According to r2SCAN meta-GGA, a Sb substitutional on S in a sheet of ZrSSe (1 out of 12) (remark: doubtful) has a substitution energy of 3.36 eV.